PBEsol gives MnFe3Al4 (P4/mmm) a net magnetization of 0.48 μ_B/atom.
r2SCAN gives Sr2ScFe3O9 (P-3m1) (on the lattice of Sr2LaFe3O9) a net magnetization of 0.81 μ_B/atom.